Simulation summary

AlRh (Pm-3m, cubic), free-standing [111] NW (diameter 0.96 nm), wire stoichiometry Al14Rh14, 28 atoms in the 1D unit cell, temperature 300 K, axial current flow by DFT (r2SCAN) (remark: not checked against measurements) -> ballistic conductance G with a rigid -0.2 eV shift of the Fermi level 2.40 G₀, ballistic conductance G with a rigid -0.1 eV shift of the Fermi level 3.89 G₀, ballistic conductance G with a rigid +0.1 eV shift of the Fermi level 3.12 G₀, ballistic conductance G with a rigid +0.2 eV shift of the Fermi level 3.88 G₀
amorphous Ga-Zn oxide (Ga:Zn = 1:5), Zn atom (bonded to 4 O; 3.98 Å from the defect) at an O vacancy holding one H (charge +1; as H on metal; the missing O was bonded to 4 Zn; nearest metals Zn at 1.7 Å, Zn at 2.1 Å, Zn at 2.7 Å, Zn at 2.7 Å and Ga at 3.2 Å) by LAK on r²SCAN geometries (remark: such values missed their lab check; a learned potential made the glass) -> nuclear quadrupole coupling constant C_Q of ⁶⁷Zn 31.8 MHz
CH3CH(CH3)CHC(CH3)CH3 adsorbate on Ru(10-15) by optB88-vdW//rev-vdW-DF2 (remark: the same calculation in rev-vdW-DF2 missed its lab check on binding energies) -> G_ads (harmonic), 10 Pa, 200 °C -0.52 eV, G_ads (harmonic), 10 Pa, 300 °C -0.22 eV, G_ads (harmonic), 10 Pa, 400 °C 0.08 eV
In2O3 with an amorphous structure, O atom (bonded to 3 In at 2.09 to 2.21 Å), pristine structure from quench run 3 by r²SCAN with semicore states (remark: such values missed their lab check; a learned potential made the glass) -> ¹⁷O C_Q 6.42 MHz
substitutional Si on the W site in amorphous W2N, averaged over sites by PBEsol on r²SCAN geometries (remark: not checked against measurements; a learned potential made the glass) -> E_sub with μ_Si and μ_W set to the bulk elements -0.81 eV
rearranged form of bare β-Ga2O3(010), after replacing 2.9 O per nm² by S, surface area of 1.37 nm² per cell by r²SCAN+rVV10 (remark: from a provisional projection) -> mean S-Ga ICOHP for added S bonded to 2 Ga -6.47 eV, mean BO(S–Ga) by ICOBI, added S bonded to 2 Ga 0.96
an SnS-type monolayer of GeSe, at +4% biaxial strain, relaxed from a polar start by DFT (LDA) (remark: not checked against measurements) -> valence band maximum with respect to the top-surface vacuum level -5.041 eV, conduction band edge Ec relative to the vacuum level on the upper side -3.886 eV
amorphous oxide of In and Zn in the atomic ratio 1:1, O atom (neighbours Zn at 1.93 Å (which has 4 O), In at 2.08 Å (5 O), Zn at 2.12 Å (4 O), In at 2.24 Å (6 O); 2.93 Å from the defect) at an O vacancy (charge +2; the missing O was bonded to 1 In and 3 Zn; nearest metals Zn at 2.3 Å, Zn at 2.3 Å, Zn at 2.5 Å, In at 2.5 Å and Zn at 3.0 Å) by r²SCAN with half a core hole (remark: such values missed their lab check; a learned potential made the glass) -> O K-edge absorption onset shift relative to the same atom without the defect 0.06 eV, change in oxygen K-edge X-ray absorption centroid energy from that of the same atom without the defect 0.11 eV
dissociative ionization channel Mo(allyl)(g) + e⁻ → Mo⁺(g) + allyl(g) + 2 e⁻ by r²SCAN-D4//ωB97X-D3(BJ) (remark: not checked against measurements) -> thermochemical threshold Eth(0 K) 9.05 eV
diamond cubic Si (Fd-3m), Pd on Si's site next to interstitial H, charge 0, spin 1/2, about C1 symmetry, nucleus: Si with 4 Si at 2.35 to 2.36 Å, 3.85 Å from the atom with the most spin by hybrid DFT (HSE06) (remark: the isotropic part lacks core polarization) -> isotropic ²⁹Si hyperfine parameter A_iso -19.9 MHz, axial spin-dipolar term b of the ²⁹Si A-tensor (A∥ = a_iso + 2b) -3.64 MHz
coherent, periodic (001) multilayer of perovskite-phase SrTiO3 and BaTiO3, 1 and 1 cation planes in turn, stress-free, space group Cm, pseudocubic axes a ≤ b by DFT (LDA) (remark: not checked against measurements; the cell is polar, so this may be a frozen ferroelectric's response; omits the quantum motion that keeps real SrTiO3 non-polar) -> ionic polarisation using formal charges 12.7 μC/cm2
N4Si3, lattice N atom given an initial recoil energy, 182-atom β-Si3N4 supercell at 0 K, primary knock-on atom on a threefold axis with 3 Si nearest neighbours, launched roughly 3° off [11-20], 22° from head-on with one of them, on a line missing the N atom 4.8 Å ahead by 0.2 Å by r²SCAN molecular dynamics -> maximum displacement of the primary knock-on atom after a recoil of 11.9 eV 0.69 Å, maximum displacement of the primary knock-on atom after a recoil of 17.2 eV 0.92 Å, maximum displacement of the primary knock-on atom after a recoil of 20.6 eV 1.13 Å, maximum displacement of the primary knock-on atom after a recoil of 24.8 eV 2.56 Å, maximum displacement of the primary knock-on atom after a recoil of 29.7 eV 2.86 Å, maximum displacement of the primary knock-on atom after a recoil of 32.6 eV 2.70 Å
hcp Ru(0001) / one sheet of graphene / CsCl-type NiAl(110) junction, listed from the bottom up, matched at 15:18:8 surface cells, strained by up to 2.6%, each crystal's close-packed rows turned from the last one's by 18° then 19°, taking the sheet's zigzag rows by r²SCAN+rVV10 (remark: an idealized interface; a lower structure may exist) -> interlayer spacing (between the lower Ru and the graphene) 2.32 Å, shortest Ru-C distance (between the lower Ru and the graphene) 2.23 Å
surface reaction Si2H6(a) → SiH3SiH2(a) + H(a) on the Si termination of hexagonal MoSi2(10-11) by harmonic transition-state theory on rev-vdW-DF2 (remark: this method missed its lab check on barriers; the saddle is mainly another motion than the bond's breaking) -> base-10 logarithm of the forward reaction rate constant in s⁻¹ at 200 °C 9.5, base-10 logarithm of the forward reaction rate constant in s⁻¹ at 300 °C 10.0, base-10 logarithm of the forward reaction rate constant in s⁻¹ at 400 °C 10.2, base-10 logarithm of the reactive sticking coefficient at 300 °C -1.8
bare Al(111), Cl atom (in Cl3Hf; bonded to Hf; one of 3 alike) of the adsorbed product of the step HfCl4 → HfCl3* + Cl*, coverage 0.91 per nm² by r²SCAN ΔSCF on r²SCAN+rVV10 geometries (remark: not checked against measurements; the product may have lower forms) -> Cl 2p3/2 CLS vs. Hf-bonded Cl in gas-phase HfCl4 (WF of the adsorbate-free surface added) -3.30 eV, initial-state Cl 2p3/2 chemical shift referenced to Hf-bonded Cl in the free HfCl4 molecule, after adding the surface's pre-adsorption work function -1.08 eV, Cl 2p3/2 final-state shift (screening part only) vs. Hf-bonded Cl in HfCl4(g), after adding the adsorbate-free surface work function -2.22 eV
wz-GaN:Li,Hf with 8.33% Li and 16.7% Hf as percentages of all cation sites, σ = 0, monodomain, single SQS configuration, Ga36Hf8Li4N48 by DFT (LDA) (remark: the same calculation in r2SCAN+rVV10 missed its lab check) -> piezoelectric coefficient d33 9.8 pm/V, piezoelectric coefficient d31 -3.7 pm/V, piezoelectric coefficient d15 -4.0 pm/V, substrate-clamped piezoelectric response d33,f along c 6.64 pm/V
the aqueous cleavage of the Si-O bond of Si(OSiH3)F2-OSiH3 (a cluster model of SiO2) by HCl, 3 further explicit waters, etchant at 1 mol/L, its parts already together, a second alternative to the lowest path found, associative path by DLPNO-CCSD(T)/CBS//B3LYP-D4 plus ωB97M-V/SMD solvation (remark: this method missed its lab check) -> ΔG‡ at 25 °C (maximum rise in G from the reactants or any prior minimum) 101.5 kJ mol⁻¹
gas-phase dissociation SH(OMe)⁺ → SH + OCH3⁺ (rearranged) by ωB97M-V//ωB97X-D3(BJ) (remark: not checked against measurements) -> fragmentation energy at 0 K 0.88 eV
Ru in place of one Ta atom 4.2 Å below the Si-terminated TaSi2(10-12) surface by BEEF-vdW on rescaled rev-vdW-DF2 geometries (remark: the same calculation in rev-vdW-DF2 missed its lab check on pure metals) -> substitution energy of Ru for Ta relative to bulk Ru and bulk Ta 0.65 eV
appearance of Cl⁺ from gaseous Ta(GeH3)Cl4 under electron impact (co-products: Ta(GeH3)Cl3 + 2 e⁻) by PBE0-D3(BJ)//ωB97X-D3(BJ) (remark: not checked against measurements) -> thermochemical threshold Eth(0 K) 16.84 eV
rock-salt MgO, point defect As_O, uncharged, spin moment 1 μB per defect, 1e20 defects per cm³, 300 K, single-mode relaxation time approximation by PBEsol (partly with r²SCAN force constants) + T-matrix and Boltzmann transport (remark: the same calculation in r2SCAN missed its lab check; leaves out scattering by the defect's spin or reorientation; sensitive to a small gap between the defect's levels) -> phonon frequency at 50% cumulative lattice thermal conductivity 6.0 THz, phonon MFP at 50% thermal conductivity accumulation 21 nm
surface step MoO2Br2* + Si* ⟶ MoO2Br* + SiBr* on Mo3Si(110) terminated by Si by harmonic transition-state theory on rev-vdW-DF2 (remark: this method missed its lab check on barriers; the saddle has no imaginary mode on a rigid slab; the barrier may be too low, as DFT didn't follow the whole path) -> log₁₀(k1/s⁻¹), forward step, per site with θ = 1 for each adsorbed reactant, T = 200 °C 1.9, log₁₀(k1/s⁻¹), forward step, per site with θ = 1 for each adsorbed reactant, T = 300 °C 3.8, log₁₀(k1/s⁻¹), forward step, per site with θ = 1 for each adsorbed reactant, T = 400 °C 5.1, log10(k_rev/s⁻¹) at 300 °C, per site at unit coverages 6.1
amorphous HfO2 with 6.7 OH per nm², C atom (bonded to O and 2 C, and to O of the surface) of intact adsorbed acetone, coverage 0.84 per nm² by PBEsol ΔSCF on r²SCAN+rVV10 geometries (remark: not checked against measurements; one small patch, and a learned potential made the glass; a bond of the surface opens) -> core-level C 1s binding-energy shift (relative to C bonded to O and 2 C in gaseous acetone) -1.18 eV
the reaction SiH2Cl2* → SiH2Cl* + Cl* on Ir(111) by optB88-vdW//rev-vdW-DF2 (remark: the same calculation in rev-vdW-DF2 missed its lab check; it probably has a faster way to split; only an estimate, as no saddle converged; a reactant or product has no intact minimum) -> transition-state energy relative to the gas-phase reactant -0.38 eV
bare W(100), one impact of a neutral 8 eV He atom, incident along the normal, on a line that passes 0.53 Å from W at the top and 1.73 Å from W 1.5 Å below the top, slab at 0 K, at the moment of the greatest force on the projectile by PBEsol on r²SCAN geometries (remark: not checked against measurements; one trajectory, not a mean) -> relative potential energy (reference: substrate at rest, projectile far from the surface) 6.55 eV
anatase TiO2 with 1 Sb for Ti and 1 N for O in 8 formula units, lowest arrangement found, stress-free, space group Cm, the ideal anatase cell's axes a ≤ b by PBEsol on r²SCAN+rVV10 geometries (remark: this method missed its lab check) -> a-axis high-frequency permittivity ε∞ 6.40, ion-clamped dielectric constant along b 6.76, ε∞ along c 6.31
Cu(100) (clean surface), ordered monolayer of the carboxylic acid C5H10O2 (R-COOH → RCOO* + ½ H2, R = butyl), molecular coverage 4.51 nm⁻², 2 per periodic cell by rev-vdW-DF2 (remark: this kind of calculation missed its lab check; such tilts were far too large) -> tail tilt ⟨θ⟩ from the surface normal 46 deg
ordered Hf0.5Zr0.5O2 (Pc, monoclinic), O_i-Si_Hf associate, polar orthorhombic host with alternating hafnium and zirconium (001) planes, -2 charge state, on two oxygen sites, one with 2 Hf neighbors at 2.04–2.13 Å and 1 Zr at 2.17 Å, one with 2 Zr at 2.03–2.16 Å and 1 Hf at 2.13 Å by DFT (r2SCAN) (remark: such values missed their lab check, which had only other elements; the frozen core may make Hf's shifts 10 to 20% too large) -> initial-state shift in Hf 4f core-electron binding energy (ΔCEBE) from its perfect-crystal value, for a single atom 2.3 Å from the defect center -0.13 eV, initial-state shift in Hf 4f core-electron binding energy (ΔCEBE) from its perfect-crystal value, for a single atom 4.6 Å from the defect center -0.40 eV
Si/Sn co-substituted ZrO2 (monoclinic, P21/c) with cation fractions of 6.25% and 6.25%, respectively, unstressed, disorder represented by a single Zr28Si2Sn2O64 quasirandom cell by DFT (r2SCAN) (remark: the monoclinic phase is strongly distorted; a more distorted form of the stress-free monoclinic phase is lower) -> tr(ε^S)/3 (static, relative) 19.4, lowest principal static κ at fixed strain 16.1, middle principal static relative permittivity at fixed strain 19.6, largest principal static dielectric constant at fixed strain 22.4
amorphous SiO2 surface with an OH density of 4.1 nm⁻², reaction O-H* + Ru(EtCp)2 → O-Ru(EtCp)* + EtCpH (Ru(EtCp)2 = bis(ethylcyclopentadienyl)ruthenium) at a full inhibitor layer of dichlorodimethylsilane (bound by SiMe2Cl2 + H* → SiC2H6Cl* + HCl; 2.8 per nm²), less one molecule per cell,, 1.45 nm² surface unit cell, gas-phase pressure of 10 Pa by transition-state theory on HSE06-D3(BJ)//r²SCAN+rVV10 (remark: not checked against measurements; one patch of a glass that a learned potential made; the slab has a lower form; with estimated vibrations) -> log10 of the net rate per site in s⁻¹ at 150 °C, ignoring competing reactions -26.4, log10 of the net rate per site in s⁻¹ at 250 °C, ignoring competing reactions -22.0, log10 of the net rate per site in s⁻¹ at 350 °C, ignoring competing reactions -19.0
gaseous Ir(O)H2⁻, singlet, anion of: dihydridooxoiridium by ωB97X-D3(BJ) -> harm. freq. (mode 1/6, ascending) 587 cm⁻¹, harm. freq. (mode 2/6, ascending) 646 cm⁻¹, harm. freq. (mode 3/6, ascending) 725 cm⁻¹, harm. freq. (mode 4/6, ascending) 900 cm⁻¹, harm. freq. (mode 5/6, ascending) 2172 cm⁻¹, harm. freq. (mode 6/6, ascending) 2212 cm⁻¹
zinc-blende BN, point defect C_N, charge state -1, free-carrier scattering neglected, defect concentration 1 × 10²⁰ cm⁻³ by r²SCAN + T-matrix and Boltzmann transport (remark: this method missed its lab check on dopants that give free carriers; the defect's scattering is probably a little low) -> κL at 200 K 1600 W/mK, κL at 400 K 589 W/mK, κL at 600 K 413 W/mK